Simulation summary

formula & symmetry & case & functional & remark & result \\
\hline
gaseous NbCp(CO)4 & - & - & ωB97M-V//PBE0-D3(BJ) & - & spin multiplicity of the most stable electronic state 1 \\
the reaction Al(C2H5)2(CH3)* → Al(C2H5)2* + CH3* on Al-terminated Al3Ti(110) & - & - & rev-vdW-DF2 & - & stretched Al-C bond length in the TS geometry (bond breaking) 2.60 Å; modulus of the imaginary harmonic frequency of the transition structure on a rigid slab 58 1/cm; net Bader charge of the adsorbate at the transition state -1.23 e; change in forward activation energy on including zero-point energy 0.00 eV \\
B-doped wurtzite Al$_{0.75}$Sc$_{0.25}$N with B on 8.33% of cation sites & - & zero external stress, random alloy modelled by one Al$_{32}$Sc$_{12}$B$_{4}$N$_{48}$ SQS & hybrid DFT (HSE06) & the same calculation in r2SCAN+rVV10 missed its lab check & kt2 (electromechanical coupling) 16.2 % \\
diamond cubic Si & Fd-3m & B on Si's site next to interstitial F, charge 0, C1 but nearly Cs symmetry, local vibrational mode: the 3rd highest of 4 & DFT (r2SCAN) & - & proportion of the vibrational mode's kinetic energy localised on the boron of the defect 0.78; fraction of the mode's kinetic energy on a Si atom 2.09 Å from the defect's B atom (larger fraction of 2 such atoms) 0.09; lesser of the fractional contributions to the mode kinetic energy from the 2 Si neighbours 2.09 Å away from the B of the defect 0.09; angular deviation from ⟨110⟩ of the motion of the boron atom in the defect 1 degrees \\
ruthenium (0001) surface with an ordered (2×2) oxygen adlayer in hcp hollows at 1/4 monolayer coverage & - & reaction aniline → C6H7N* (in which its C bonds to the surface's O), cell footprint 1.01 nm² & r2SCAN+rVV10 & - & C–O separation at the saddle point for the bond that forms 1.79 Å; lower limit on the imaginary-mode wavenumber at the TS 450 1/cm \\
In-Ga-Zn oxide (amorphous, 2:1:2 metal atomic ratio) & - & O atom (neighbours Ga at 1.94 Å (which has 3 O), In at 2.21 Å (6 O), In at 2.29 Å (6 O), In at 2.30 Å (6 O); 2.97 Å from the defect) at an O vacancy holding one H (charge +1; as H on metal; the missing O was bonded to 1 In and 2 Ga; nearest metals Ga at 2.1 Å, Ga at 2.4 Å, In at 2.7 Å, Zn at 3.2 Å and Zn at 3.2 Å) & LAK on r2SCAN geometries & such values missed their lab check; a learned potential made the glass; the sign means little, as η is near 1 & NQCC C_Q for ¹⁷O 2.27 MHz; asymmetry parameter of the nuclear quadrupole interaction 0.91 \\
hexagonal YNi$_{2}$Al$_{3}$ & P6/mmm & r2SCAN-relaxed structure & LAK & - & ballistic conductance per unit area across the (0001) plane 0.457 ×10¹⁵ S/m²; ballistic conductance per unit area across the (10$\bar{1}$0) plane 0.381 ×10¹⁵ S/m²; ballistic conductance per unit area across the (11$\bar{2}$0) plane 0.379 ×10¹⁵ S/m²; ballistic conductance per unit area across the (10$\bar{1}$1) plane 0.467 ×10¹⁵ S/m² \\
the gas-phase reaction Zr(NH2)(NMe2)3 → Zr(NMe2)3 + NH2 & - & - & r2SCAN-D4//PBE0-D3(BJ) & not checked against measurements & BDE at 298 K 395.2 kJ mol⁻¹ \\
rutile TiO$_{2}$ with 7.8 substitutions per nm² (2 Cl for one O) on its originally clean (110) facet & - & simulation cell with a 1.15 nm² cross-section parallel to the surface & r2SCAN+rVV10 & a rebuilt layer, which a real surface needn't reach; from a provisional projection; sensitive to the slab's thickness & ⟨ICOHP⟩ of Cl–Ti bonds, added Cl bound to 1 Ti -4.85 eV; mean chlorine–titanium bond order (ICOBI) for added chlorine bound to 1 Ti 1.09 \\
amorphous InGaZnO4 of low density (5.24 g/cm³) & - & O atom (bonded to 2 In and 2 Ga; 3.32 Å from the defect) at interstitial H (charge -1; as H on metal; nearest metals Ga at 1.6 Å, In at 2.0 Å, Ga at 2.9 Å, Ga at 3.1 Å and Ga at 3.1 Å) & LAK on r2SCAN geometries & such values missed their lab check; a learned potential made the glass; usually not the lowest form at this charge & NQCC C_Q for ¹⁷O -2.81 MHz \\
β-ZrF4(100) & - & reaction Zr(OiPr)* + F* + iPrOH(g) → Zr(OiPr)2* + HF(g) at a top Zr atom (originally bonded to 6 F), 1.54 nm² cell & rev-vdW-DF2//r2SCAN+rVV10 & not checked against measurements; a state may be metastable & reaction energy of ligand uptake 0.20 eV \\
Y-doped wurtzite Al$_{0.67}$Sc$_{0.33}$N with Y on 16.7% of cation sites & - & (0001) growth plane, +1% biaxial strain, disorder represented by a single quasi-random Al$_{24}$Sc$_{16}$Y$_{8}$N$_{48}$ supercell & r2SCAN+rVV10 & not checked against measurements & static dielectric constant perpendicular to c at fixed strain 10.79; κ$_{33}$ (static, fixed strain) 17.03 \\
Hf(OMe)4 adsorbed on TiN(111), with a full layer of O in the places of the next N, and H on one O in three & - & coverage 1.08 per nm², intact & vdW-DF2 & not checked against measurements; an idealized termination; counts from the monomer, though the vapour can be largely dimers & adsorption energy, negative when adsorption is favourable -1.72 eV \\
RuO$_{4}$ adsorbate on 4H-SiC(0001) with a complete Si–H termination layer & - & coverage 1.02 per nm², reacted: split into RuO (on C and Si) and 3 × OH (with H from the surface, on Si), 3 Ru-O bonds opened & r2SCAN+rVV10 & not checked against measurements; other products may be lower & energy change on reactive adsorption of the gas-phase molecule (negative if exothermic) -4.54 eV \\
ε1-tricopper germanide & - & top surface (100), transport within that plane at right angles to [001], monocrystalline, completely diffuse boundary scattering, cell chosen with a < b & r2SCAN + a Boltzmann size-effect model & not checked against measurements; its bulk resistivity comes from a calculation that missed its lab check & 295 K resistivity of a square nanowire, 5 nm × 5 nm cross-section 24.0 micro-ohm cm; 295 K resistivity of a square nanowire, 10 nm × 10 nm cross-section 15.8 micro-ohm cm; 295 K resistivity of a square nanowire, 20 nm × 20 nm cross-section 11.6 micro-ohm cm \\
amorphous indium-gallium oxide (1:1 In:Ga) & - & O atom (bonded to 2 In and 2 Ga; 3.37 Å from the defect) at an O vacancy (charge 0; the missing O was bonded to 1 In and 2 Ga; nearest metals Ga at 1.6 Å, In at 1.6 Å, Ga at 2.7 Å, Ga at 3.0 Å and In at 3.2 Å) & HSE06 on r2SCAN geometries & such values missed their lab check; a learned potential made the glass & NQCC C_Q for ¹⁷O 2.63 MHz \\
amorphous In-Ga-Zn oxide (In:Ga:Zn = 2:1:1) & - & O atom (bonded to 2 In and 2 Ga; 3.18 Å from the defect) at interstitial H (charge +1; as a hydroxyl; nearest metals In at 2.6 Å, In at 2.8 Å, Ga at 2.8 Å, In at 2.9 Å and Ga at 3.1 Å) & HSE06 on r2SCAN geometries & such values missed their lab check; a learned potential made the glass & NQCC C_Q for ¹⁷O 2.37 MHz \\
a shorted capacitor of tetragonal (P4mm) BaTiO3 (001) between O-ended RuO2(110) electrodes & - & 11 cation planes thick, ending in BaO, rutile RuO2 strained to fit the film, single domain, at the interface that the polarization points toward & r2SCAN+rVV10 & not checked against measurements; an interface reacted & Ba(film)–Ru(electrode) contacts per unit interface area 16.5 per nm²; shortest Ba(film)–Ru(electrode) distance 3.31 Å; mean contact distance between the film's barium and the electrode's ruthenium atoms 3.82 Å \\
In-Ga-Zn oxide (amorphous, 3:1:1 metal atomic ratio) & - & In atom (neighbours O at 2.18, 2.19, 2.21, 2.23 and 2.34 Å; H at 1.86 Å; nearest metal Zn at 3.02 Å; 1.86 Å from the defect) at interstitial H (charge -1; as H on metal; nearest metals In at 1.9 Å, In at 2.1 Å, In at 2.9 Å, In at 3.2 Å and In at 3.7 Å) & r2SCAN ΔSCF & not checked against measurements; a learned potential made the glass; usually not the lowest form at this charge; includes a lasting rearrangement of the glass; without the cell's charged background, about 0.2 eV higher per unit of positive charge & core-electron binding energy shift ΔCEBE of In 3d from the In mean in the defect-free film -0.04 eV \\
the reaction AlCpI* → Al(Cp)* + I* on Al-terminated γ-TiAl(110) & - & - & harmonic transition-state theory on r2SCAN+rVV10//rev-vdW-DF2 & the same calculation in rev-vdW-DF2 missed its lab check on barriers; the slab's lower magnetic state isn't used & base-10 logarithm of the forward reaction rate constant in s⁻¹ at 200 °C 11.4; base-10 logarithm of the forward reaction rate constant in s⁻¹ at 300 °C 11.6; base-10 logarithm of the forward reaction rate constant in s⁻¹ at 400 °C 11.7; log10 of the reverse rate constant in s⁻¹ at 300 °C, per site at unit coverages 11.6 \\
AlN(0001) with NH$_{2}$ on three of every four top Al atoms and NH$_{3}$ on the fourth, with adsorbed RuO$_{4}$ & - & non-dissociative adsorption, θ = 1.00 nm⁻² & HSE06-D3//r2SCAN+rVV10 & not checked against measurements; the gap nearly closes, so it's sensitive to the cell and method; the slab has an unscreened polarization field & adsorption energy, negative when adsorption is favourable -0.40 eV \\
gaseous RuBr2(CO)2 & - & name: dibromodicarbonylruthenium & PBE0-D3(BJ)//ωB97X-D3(BJ) & not checked against measurements; a ground state's spin is unsure & adiabatic IP 8.98 eV \\
SiH2Br2 adsorbed on Si-terminated tetragonal MoSi2(112) & - & - & rev-vdW-DF2 & - & ΔZPE of adsorption 0.01 eV; adsorbate net charge from Bader charge analysis 0.00 e; adsorbate-induced work function change, one adsorbate per 1.24 nm² -0.22 eV; harmonic ν$_{max}$ of the adsorbate 2204 1/cm \\
m-ZrO$_{2}$ (100) slab in vacuum (P21/c, 3 cation layers) & - & uncovered surfaces & one-shot HSE06 on r2SCAN+rVV10 orbitals and geometries & not checked against measurements & surface energy σ (mean of both faces) 1.99 J m⁻²; total energy relative to the bulk m-phase (P21/c) 1146.3 meV per cation \\
gas-phase SiCl$_{3}$(NH$_{3}$) fragmenting into SiCl$_{2}$(NH$_{3}$) and atomic chlorine & - & - & PBE0-D3(BJ)//ωB97X-D3(BJ) & not checked against measurements & bond dissociation energy at 0 K 2.41 eV \\
gaseous AlMe3(SMe2) & - & name: (dimethyl sulfide)trimethylaluminium & B2GP-PLYP-D3(BJ)//ωB97X-D3(BJ) & not checked against measurements & vertical ionization potential 8.94 eV; adiabatic IP 7.88 eV; adiabatic electron affinity (AEA) with the anion as a loose complex of fragments 0.33 eV; vertical photodetachment energy of the anion (loosely associated fragments) 3.64 eV \\
net reaction Co(CO)$_{4}$ → Co + 4 CO (solid Co, gas-phase Co(CO)$_{4}$ and CO) & - & - & optB88-vdW//rev-vdW-DF2 & this method missed its lab check, putting depositions too far uphill & E$_{elec}$(products) − E$_{elec}$(reactants) 2.31 eV; reaction free energy at 200 °C with each gas at 1 bar 0.22 eV; reaction free energy at 300 °C with each gas at 1 bar -0.17 eV; reaction free energy at 400 °C with each gas at 1 bar -0.56 eV \\
SiMe3(NEt2) adsorbed on bare θ-TaN(0001), ending in Ta & - & non-dissociative adsorption, θ = 1.12 nm⁻² & r2SCAN+rVV10 & the surface is metastable, as it has a lower form; at best metastable, as a reacted form is lower in r2SCAN+rVV10 & surface distortion energy 0.15 eV; deformation energy of the adsorbate 0.59 eV; adsorbate-surface interaction energy E$_{int}$ at the adsorbed geometry -1.84 eV; non-local van der Waals contribution to the adsorption energy -0.90 eV \\
oxygen adatom on a single layer of GaSe in vacuum, with no substrate & - & - & hybrid DFT (HSE06) & - & preferred charge state when the Fermi level lies at the middle of the band gap 0.00 e; only thermodynamically stable charge state 0.00 e \\
the aqueous cleavage of the Si-Si bond of Si(OH)3-SiH2OH (a cluster model of silicon) by HF2⁻ & - & 3 further explicit waters, etchant at 1 mol/L, associative path & ωB97M-V/SMD//B3LYP-D4 & this method missed its lab check & gas-phase electronic term ΔE‡_gas of the Gibbs energy of activation at 25 °C -133.3 kJ mol⁻¹; continuum solvation term of the activation Gibbs energy ΔG‡ at 25 °C 117.0 kJ mol⁻¹; contribution of the zero-point energy change to the free energy of activation at 25 °C 17.5 kJ mol⁻¹; thermal enthalpy term ΔH‡_therm of the Gibbs energy of activation at 25 °C -5.5 kJ mol⁻¹; entropic contribution (−TΔS‡) to the Gibbs free energy of activation at 25 °C 65.2 kJ mol⁻¹ \\
bare α-Al2O3(0001) & - & ordered monolayer of the sulfonic acid C6H6O3S (R-SO3H → RSO3* + H*, R = phenyl, H* on a surface anion), 2.56 molecules per nm², 1 per cell & rev-vdW-DF2 & not checked against measurements & monolayer formation energy per molecule from the uncoated substrate and the vapor (negative values favorable) -3.20 eV; monolayer formation energy per unit area from the uncoated surface and the gas (negative if favourable) -8.2 eV/nm² \\
H⁻ + SiFCl⁺ ion-pair channel of gas-phase SiHFCl under electron impact & - & - & ωB97M-V//ωB97X-D3(BJ) & not checked against measurements & thermodynamic energy threshold E$_{thr}$ at 0 K 11.07 eV \\